{"compound": "3R-TaSe2", "space_group": "R3m, No. 160", "system": "P = 2 GPa", "method": "rev-vdW-DF2", "density of states within about 0.2 eV of the Fermi level [states/eV per atom]": 0.805, "mean Fermi velocity [10⁵ m/s]": 2.751}
{"compound": "rhombohedral PbSi8C", "space_group": "R3m, No. 160", "method": "hybrid DFT (HSE06)", "calculated band gap [eV]": 0.00}
{"compound": "cubic Mn2CoAl", "space_group": "F-43m, No. 216", "system": "under +4.5% shear between [110] and [001]", "method": "DFT (r2SCAN)", "lowest optical phonon at the zone centre (negative if imaginary) [cm⁻¹]": 147.3}
{"compound": "YRh3Al2", "space_group": "P6/mmm", "method": "hybrid DFT (HSE06)", "bulk modulus [GPa]": 157}
{"compound": "monoclinic Ga2TaNbO8", "space_group": "Cm, No. 8", "method": "SevenNet-l3i5+D3(BJ) (machine-learned potential)", "bulk modulus [GPa]": 170}
{"compound": "monoclinic SrSnSb2O8", "space_group": "C2/m, No. 12", "method": "r²SCAN+D3(BJ)-ATM", "remark": "without LO-TO splitting", "highest zone-center phonon [cm-1]": 818}
{"compound": "BeO", "space_group": "P42/mnm", "method": "PET-OMat-S (machine-learned potential)", "mean lattice thermal conductivity at 300 K [W/(m K)]": 184.8, "lattice thermal conductivity across the c axis at 300 K [W/(m K)]": 142.4, "lattice thermal conductivity along the c axis at 300 K [W/(m K)]": 269.8, "mean lattice thermal conductivity at 300 K with a single isotope of each element [W/(m K)]": 186.5, "experiment": "BeO (P63mc): thermal conductivity = 220 W/(m K); BeO (bromellite, P63mc): thermal conductivity = 370 W/(m K) (in the basal plane); BeO (wurtzite, P63mc): thermal conductivity = 250 W/(m K) (ceramic)"}
{"compound": "BaIrPdO6", "space_group": "P312", "system": "-1.6% biaxial strain in the (0001) plane", "method": "BLYP", "magnetic moment [μB/atom]": 0.33}
{"compound": "wurtzite GaN", "space_group": "P63mc", "system": "+2.4% uniaxial strain along [1-100]", "method": "DFT-PBEsol", "lowest optical phonon at the zone centre (negative if imaginary) [cm⁻¹]": 137.1, "mean lattice thermal conductivity at 300 K [W/(m K)]": 194.4, "lattice thermal conductivity across the c axis at 300 K [W/(m K)]": 194.5, "lattice thermal conductivity along the c axis at 300 K [W/(m K)]": 194.1, "mean lattice thermal conductivity at 300 K with a single isotope of each element [W/(m K)]": 261.5, "experiment": "GaN (P63mc): thermal conductivity = 2 W/(cm K), or 200 W/(m K) (single crystal, 1e+18 carriers per cm³, in the basal plane, 298 K, n-type, laser flash), thermal conductivity = 2 W/(cm K) (single crystal, 1e+18 carriers per cm³, along c, 298 K, n-type, laser flash); unstrained GaN (wurtzite, P63mc): thermal conductivity = 2.2 W/(cm K) (300 K)"}
{"compound": "Nb5Ag", "space_group": "P4/mmm", "system": "on the lattice of Nb5Cu", "method": "PET-OMat-S (machine-learned potential)", "lowest optical phonon at the zone centre (negative if imaginary) [cm⁻¹]": 70.23}
{"compound": "orthorhombic Sr2Cu2In", "space_group": "Immm, No. 71", "method": "DFT (r2SCAN)", "electron-phonon coupling constant λ": 0.330, "electrons' mean free path at 300 K [nm]": 7.542}
{"compound": "tetragonal Zn2SnPbSb4", "space_group": "I-4, No. 82", "method": "PET-OMat-S (machine-learned potential)", "lowest optical phonon at the zone centre (negative if imaginary) [cm⁻¹]": 40.95}
{"compound": "orthorhombic InAsO4", "space_group": "Cmcm, No. 63", "method": "PET-OMAD-S (machine-learned potential)", "shear modulus (Hill average) [GPa]": 40.70, "Young's modulus (Hill average) [GPa]": 104.0, "Poisson's ratio (Hill average)": 0.277, "longitudinal speed of sound in a polycrystal [km/s]": 5.008, "transverse speed of sound in a polycrystal [km/s]": 2.782, "elastic Debye temperature [K]": 388.8}
{"compound": "CaNiAsN", "space_group": "P4/nmm", "method": "DFT (LDA)", "formation energy [eV/atom]": -0.87}
{"compound": "orthorhombic Ag5Cu", "space_group": "Pmmm, No. 47", "method": "DFT-PBEsol", "density of states within about 0.2 eV of the Fermi level [states/eV per atom]": 0.267, "Drude plasma energy (mean over directions) [eV]": 8.765, "resistivity times mean free path, ρλ (mean over directions) [10⁻¹⁶ Ω m²]": 8.443}
{"compound": "TaNb3Ni2", "space_group": "Amm2", "system": "-1.6% biaxial strain in the (100) plane", "method": "DFT (r2SCAN)", "lowest optical phonon at the zone centre (negative if imaginary) [cm⁻¹]": 117.7}